We ran r2SCAN+rVV10 on P63/mmc Zr2InN (10-10) deposited on Pmn21 Ag3PS4 (010) and found that its smallest cross-interface atomic separation is 2.49 Å and its interface dipole potential is -1.34 eV.

We ran r2SCAN+rVV10 on I4/mcm Ta5Si3 (110) deposited on P212121 ZnO2H2 (001) and found that its smallest cross-interface atomic separation is 1.90 Å and its interface dipole potential is 0.214 eV.

When Fm-3m Pt (100) deposited on Pm-3m KZnF3 (100) is calculated with r2SCAN+rVV10, the smallest cross-interface atomic separation is 2.58 Å and the interface dipole potential is 0.103 eV.

We ran r2SCAN+rVV10 on Fm-3m Au (100) deposited on P4/nmm CaHBr (001) and found that its smallest cross-interface atomic separation is 3.14 Å and its interface dipole potential is 0.643 eV.

When R-3m MoB2(10-11) on P3121 Te(10-10) is calculated with r2SCAN+rVV10, the smallest cross-interface atomic separation is 2.23 Å and the interface dipole potential is -0.120 eV.

We ran r2SCAN+rVV10 on P63/mmc Nb2AlC (0001) deposited on Fm-3m GeTe (111) and found that its smallest cross-interface atomic separation is 2.68 Å and its interface dipole potential is 0.656 eV.

We ran r2SCAN+rVV10 on Fm-3m ScS (100) deposited on C2/m Sb2AsS2 (20-1) and found that its smallest cross-interface atomic separation is 2.88 Å and its interface dipole potential is -1.08 eV.

We ran r2SCAN+rVV10 on Fm-3m Co (110) deposited on F-43m CdSe (110) and found that its smallest cross-interface atomic separation is 2.49 Å and its interface dipole potential is 0.0637 eV.

When P-3m1 Ti2O (10-10) deposited on F-43m BP (110) is calculated with r2SCAN+rVV10, the smallest cross-interface atomic separation is 2.12 Å and the interface dipole potential is -1.38 eV.

When Fm-3m Pt (111) deposited on Pnma Ca2Ge (001) is calculated with r2SCAN+rVV10, the smallest cross-interface atomic separation is 2.44 Å and the interface dipole potential is 3.10 eV.

We ran r2SCAN+rVV10 on Fm-3m Pt (100) deposited on I4/mmm Ba4Sb2O (001) and found that its smallest cross-interface atomic separation is 2.63 Å and its interface dipole potential is 3.16 eV.

When P63/mmc La (0001) deposited on P-3m1 CaMg2Bi2 (0001) is calculated with r2SCAN+rVV10, the smallest cross-interface atomic separation is 3.20 Å and the interface dipole potential is 0.189 eV.

When R-3c PrAlO3 (01-12) deposited on I41/amd TiO2 (112) is calculated with r2SCAN+rVV10, the smallest cross-interface atomic separation is 1.81 Å.

When P63/mmc Mg (0001) deposited on R3m BaTiO3 (11-20) is calculated with r2SCAN+rVV10, the smallest cross-interface atomic separation is 2.01 Å and the interface dipole potential is 0.295 eV.

When P42/mnm IrO2 (100) deposited on Fd-3m ZnAl2O4 (110) is calculated with r2SCAN+rVV10, the smallest cross-interface atomic separation is 1.80 Å and the interface dipole potential is -0.0493 eV.

When R-3m NaHoS2 (10-14) deposited on Fd-3m Si (100), fit 4 is calculated with r2SCAN+rVV10, the smallest cross-interface atomic separation is 2.29 Å and the interface dipole potential is -1.62 eV.

When Fm-3m Al (111) deposited on P21/c Mg3P2O8 (011) is calculated with r2SCAN+rVV10, the smallest cross-interface atomic separation is 1.87 Å and the interface dipole potential is 0.230 eV.

We ran r2SCAN+rVV10 on P42/mnm CrO2 (100) deposited on Pm-3m Mg3NF3 (100) and found that its smallest cross-interface atomic separation is 1.97 Å and its interface dipole potential is 2.06 eV.

We ran r2SCAN+rVV10 on Fm-3m Ac (100) deposited on P-42m AgIn5Se8 (001) and found that its smallest cross-interface atomic separation is 2.95 Å and its interface dipole potential is -2.79 eV.

When Cmcm NiB(010) on Cm ScAl3N4(010) [wurtzite (11-20)] is calculated with r2SCAN+rVV10, the smallest cross-interface atomic separation is 1.95 Å and the interface dipole potential is 1.68 eV.

We ran r2SCAN+rVV10 on Fm-3m Pt (111) deposited on P63mc AlN (11-20) and found that its smallest cross-interface atomic separation is 2.13 Å and its interface dipole potential is 1.23 eV.

We ran r2SCAN+rVV10 on I4/mmm TiAl3 (112) deposited on R-3c TeO3 (01-12) and found that its smallest cross-interface atomic separation is 1.76 Å and its interface dipole potential is -3.45 eV.

We ran r2SCAN+rVV10 on P4mm BaTiO3 (100) deposited on F-43m DyNiSb (100) and found that its smallest cross-interface atomic separation is 1.81 Å.

When Pmmn CuTe (001) deposited on F-43m ZnTe (110) is calculated with r2SCAN+rVV10, the smallest cross-interface atomic separation is 3.69 Å and the interface dipole potential is -0.0657 eV.

When Fm-3m Al (110) deposited on Fdd2 Au2O3 (110) is calculated with r2SCAN+rVV10, the smallest cross-interface atomic separation is 1.77 Å and the interface dipole potential is -1.64 eV.

When Pm-3m LuMg (100) deposited on P63/mmc SrIn2P2 (10-10) is calculated with r2SCAN+rVV10, the smallest cross-interface atomic separation is 2.60 Å and the interface dipole potential is 0.164 eV.

When Fm-3m Pt (100) deposited on Pnma Sb2S3 (100), fit 2 is calculated with r2SCAN+rVV10, the smallest cross-interface atomic separation is 2.24 Å and the interface dipole potential is 0.570 eV.

We ran r2SCAN+rVV10 on Fm-3m NdTe (100) deposited on P-3m1 La2O3 (0001) and found that its smallest cross-interface atomic separation is 2.28 Å and its interface dipole potential is 1.02 eV.

When Pm-3m CoGa (110) deposited on F-43m NbFeSb (110), fit 2 is calculated with r2SCAN+rVV10, the smallest cross-interface atomic separation is 2.49 Å and the interface dipole potential is 1.06 eV.

When Fm-3m Ag(100) on F-43m BP(100) is calculated with r2SCAN+rVV10, the smallest cross-interface atomic separation is 2.37 Å and the interface dipole potential is -1.11 eV.

When Im-3m V (110) deposited on Amm2 BaTiO3 (100), fit 2 is calculated with r2SCAN+rVV10, the smallest cross-interface atomic separation is 2.03 Å and the interface dipole potential is 0.925 eV.

When C2/m NbAs2 (001) deposited on Pmn21 Ag3PS4 (010) is calculated with r2SCAN+rVV10, the smallest cross-interface atomic separation is 2.33 Å and the interface dipole potential is -0.802 eV.